Simulation summary

At the PBEsol level, Pd2AlGaTe8 in No. 2 shows a longitudinal wave velocity of the polycrystalline aggregate of 3.597 km s⁻¹, a polycrystalline shear wave velocity of 1.819 km s⁻¹ and a θ_D from the mean sound velocity of 207.9 K.

According to MACE-MPA-0 (machine-learned potential), ScZrSi4 in No. 216 has a longitudinal wave velocity of the polycrystalline aggregate of 5.618 km s⁻¹, a polycrystalline shear wave velocity of 2.253 km s⁻¹ and a θ_D from the mean sound velocity of 303.1 K.

At the PBEsol level, Ta2Nb3W in No. 8 shows a longitudinal wave velocity of the polycrystalline aggregate of 4.586 km s⁻¹, a polycrystalline shear wave velocity of 1.998 km s⁻¹ and a θ_D from the mean sound velocity of 260.3 K.

According to PBEsol, BaSrCdSb2 in No. 8 has a longitudinal wave velocity of the polycrystalline aggregate of 3.227 km s⁻¹, a polycrystalline shear wave velocity of 1.819 km s⁻¹ and a θ_D from the mean sound velocity of 184.8 K.

At the PET-OMat-S (machine-learned potential) level, HfCu3S4 in No. 215 shows a longitudinal wave velocity of the polycrystalline aggregate of 3.623 km s⁻¹, a polycrystalline shear wave velocity of 2.062 km s⁻¹ and a θ_D from the mean sound velocity of 244.9 K.

At the PBEsol level, Zr2Hf3TiO2 in No. 44 shows a longitudinal wave velocity of the polycrystalline aggregate of 5.052 km s⁻¹, a polycrystalline shear wave velocity of 2.860 km s⁻¹ and a θ_D from the mean sound velocity of 373.4 K.

According to PET-OMAD-S (machine-learned potential), LaPtSb in No. 216 has a longitudinal wave velocity of the polycrystalline aggregate of 3.732 km s⁻¹, a polycrystalline shear wave velocity of 1.697 km s⁻¹ and a θ_D from the mean sound velocity of 192.3 K.

At the PBEsol level, AlGe3C3N in Pm shows a longitudinal wave velocity of the polycrystalline aggregate of 8.395 km s⁻¹, a polycrystalline shear wave velocity of 5.135 km s⁻¹ and a θ_D from the mean sound velocity of 744.7 K.

According to PBEsol, InGaAlP3 in No. 44 has a longitudinal wave velocity of the polycrystalline aggregate of 5.920 km s⁻¹, a polycrystalline shear wave velocity of 3.302 km s⁻¹ and a θ_D from the mean sound velocity of 391.3 K.

According to PBEsol, CrNi2Pd in No. 123 has a longitudinal wave velocity of the polycrystalline aggregate of 6.036 km s⁻¹, a polycrystalline shear wave velocity of 3.303 km s⁻¹ and a θ_D from the mean sound velocity of 480.6 K.

According to PBEsol, Ti4AlAg3 in No. 139 has a longitudinal wave velocity of the polycrystalline aggregate of 5.108 km s⁻¹, a polycrystalline shear wave velocity of 2.424 km s⁻¹ and a θ_D from the mean sound velocity of 320.9 K.

At the PBEsol level, pseudocubic Si3P4 in No. 215 shows a longitudinal wave velocity of the polycrystalline aggregate of 7.402 km s⁻¹, a polycrystalline shear wave velocity of 4.542 km s⁻¹, a θ_D from the mean sound velocity of 567.7 K and a directional harmonic mean hole mass ⟨1/m_h*⟩⁻¹ of 0.296 m_0.

According to PBEsol, TaNb2CN2 in No. 38 has a longitudinal wave velocity of the polycrystalline aggregate of 7.609 km s⁻¹, a polycrystalline shear wave velocity of 4.453 km s⁻¹ and a θ_D from the mean sound velocity of 664.5 K.

According to LDA, rock-salt PbSe in Fm-3m has a longitudinal wave velocity of the polycrystalline aggregate of 3.437 km s⁻¹, a polycrystalline shear wave velocity of 1.935 km s⁻¹ and a θ_D from the mean sound velocity of 212.4 K. Experiment gives it a longitudinal speed of sound of 3220 m/s (NaCl type), a transverse speed of sound of 1750 m/s (300 K, ultrasonic pulse-echo) and a Debye temperature of 156 K (0 K).

At the MACE-MPA-0 (machine-learned potential) level, Sc3SiC in No. 221 shows a longitudinal wave velocity of the polycrystalline aggregate of 7.995 km s⁻¹, a polycrystalline shear wave velocity of 4.906 km s⁻¹ and a θ_D from the mean sound velocity of 624.3 K.

At the BEEF-vdW level, Zn2TiGeO6 in No. 146 shows a longitudinal wave velocity of the polycrystalline aggregate of 7.117 km s⁻¹, a polycrystalline shear wave velocity of 3.871 km s⁻¹ and a θ_D from the mean sound velocity of 589.9 K.